First-principles data

- Mn6RuPtO2 (P4/mmm): WC (remark: doubtful: it includes the strain energy of another functional's geometry) formation energy -0.33 eV/atom
- pyrochlore Cd2Re2O7: PBE (remark: doubtful: it includes the strain energy of another functional's geometry) formation energy -1.33 eV/atom
- ordered Ta0.25Nb0.75P (Pmmm, #47): MACE-MPA-0 (machine-learned potential) formation energy -0.56 eV/atom
- CdPbSTe (R3m): TPSS formation energy -0.37 eV/atom
- HfTa3O8 (Cmmm): r²SCAN (remark: doubtful: it includes the strain energy of another functional's geometry) formation energy -2.86 eV/atom
- ordered NaTa0.5Nb0.5O3 (Amm2, #38): LDA (remark: doubtful: it includes the strain energy of another functional's geometry) formation energy -2.87 eV/atom
- wurtzite CdS (P63mc): PET-MAD-S 1.6 (machine-learned potential) formation energy -0.83 eV/atom [experimental value: formation enthalpy -34 kcal/mol]
- LaYPt4Si4 (Cmmm, #65): r²SCAN formation energy -1.11 eV/atom
- W4Se5Te3 (P3m1): RPBE (remark: doubtful: it includes the strain energy of another functional's geometry) formation energy -0.22 eV/atom
- ordered Cd0.5Hg0.5I2 (P-4m2, #115): PBEsol+D3(BJ) formation energy -0.78 eV/atom
- beta-trigermanium tetranitride (P63/m, #176): PET-MAD-S 1.6+D3(BJ) (machine-learned potential) formation energy -0.24 eV/atom [experimental value: Ge3N4 (phase not stated): formation enthalpy -15.1 kcal/mol (298 K)]
- ordered BaZr0.5Hf0.5O3 (P4/mmm, #123): PBE formation energy -3.29 eV/atom
- disodium disulfide (NaS) (Fm-3m, #225): PBE (remark: doubtful: it includes the strain energy of another functional's geometry) formation energy -0.28 eV/atom [experimental value: NaS (P-62m): formation enthalpy -48.1 kcal/mol (298 K)]
- PdCo3GeSi (Pmma): PBEsol (remark: doubtful: it includes the strain energy of another functional's geometry) formation energy -0.29 eV/atom
- SnSi5C6 (P3m1, #156): MACE-MPA-0 (machine-learned potential) formation energy -0.03 eV/atom
- NaAgB2C2 (P-3m1): PBEsol formation energy 0.20 eV/atom
- FeSeO4 (Cmcm): r²SCAN (remark: not the ground state; doubtful: it includes the strain energy of another functional's geometry) formation energy -0.89 eV/atom
- Ni2GeTi (Pmmn, #59): r²SCAN (remark: doubtful: it includes the strain energy of another functional's geometry) formation energy -0.51 eV/atom
- Al2B2N3P (P3m1, #156): PBE+D3(BJ) formation energy -0.36 eV/atom
- SrCo2Ge2O7 (Pmn21, #31): PBE+U formation energy -2.07 eV/atom
- CsV2P2 (I4/mmm): SCAN (remark: doubtful: it includes the strain energy of another functional's geometry) formation energy -0.61 eV/atom
- HfSi3C2Ge2 (R3m, #160): PBEsol formation energy 0.10 eV/atom
- HfGeSi2O8 (Pmm2, #25): r²SCAN (remark: doubtful: it includes the strain energy of another functional's geometry) formation energy -2.46 eV/atom
- Cs2MoNaF6 (Fm-3m, #225): r²SCAN formation energy -2.95 eV/atom